Calculated properties

Task: estimate the PBEsol (partly with r2SCAN force constants) + T-matrix and Boltzmann transport result for interstitial H in zinc-blende GeSi (space group F-43m) (ordered model, charge -1, no free-carrier scattering, 1e20 defects/cm³) (remark: the same calculation in r2SCAN missed its lab check on dopants that give free carriers; from a small supercell, whose images affect the defect strongly; the real, disordered material conducts heat much less well).
Answer: mode-averaged phonon-defect scattering rate at ν = 0.5 THz 0.0070 ns⁻¹, mode-averaged phonon-defect scattering rate at ν = 1 THz 0.13 ns⁻¹, mode-averaged phonon-defect scattering rate at ν = 1.5 THz 0.97 ns⁻¹, mode-averaged phonon-defect scattering rate at ν = 2 THz 16 ns⁻¹, mode-averaged phonon-defect scattering rate at ν = 3 THz 44 ns⁻¹ and mode-averaged phonon-defect scattering rate at ν = 4 THz 27 ns⁻¹